We ran DFT (r2SCAN) on Mg₁₇Ga₁₂ (I4̄3m) and found that its total magnetic moment per atom is 0.00 μB/atom.
When Fe₆AlTe₃ (Cmcm) is calculated with DFT (r2SCAN), the total magnetic moment per atom is 1.74 μB/atom.
We ran r²SCAN+rVV10 on NaInHfTeSe₆ (C2) and found that its total magnetic moment per atom is 0.00 μB/atom.
We ran DFT (r2SCAN) on CsRbSmYS4 (Pmma) (remark: 4f moments left out) and found that its total magnetic moment per atom is 0.00 μB/atom.
When Na₃AlO₃ (C2/m) is calculated with DFT (r2SCAN), the total magnetic moment per atom is 0.00 μB/atom.
We ran DFT (PBEsol) on B2 ruthenium monoaluminide (Pm3̄m) and found that its total magnetic moment per atom is 0.00 μB/atom.
When Zn₂₁NiIn₂Te₂₄ (Pm) is calculated with DFT (r2SCAN), the total magnetic moment per atom is 0.00 μB/atom.
When Cu2ZnAl3PS5 (P-4) is calculated with DFT (r2SCAN), the total magnetic moment per atom is 0.00 μB/atom.
We ran DFT (r2SCAN) on fluor-topaz (Al₂SiO₄F₂) and found that its total magnetic moment per atom is 0.00 μB/atom.
We ran DFT (r2SCAN) on MnFe₆Hg (P4/nmm) (remark: the magnetic order is undecided) and found that its total magnetic moment per atom is 2.48 μB/atom.
When CsTa₈B₂Te₈ (P4/m) is calculated with DFT (r2SCAN), the total magnetic moment per atom is 0.00 μB/atom.
When B33 HfNi (Cmcm) is calculated with DFT (r2SCAN), the total magnetic moment per atom is 0.00 μB/atom.
We ran r²SCANh on MgNbO₃ (P1̄) and found that its total magnetic moment per atom is 0.00 μB/atom.
We ran hybrid DFT (HSE06) on MgBe₃Te₄ (Pmn2₁) and found that its total magnetic moment per atom is 0.00 μB/atom.
When CsSm₂AsS₂ (P3̄m1) is calculated with r²SCAN+rVV10 (remark: 4f moments left out), the total magnetic moment per atom is 0.00 μB/atom.
We ran r²SCAN+rVV10 on VO₂(OH)·H₂O (Pc) and found that its total magnetic moment per atom is 0.00 μB/atom.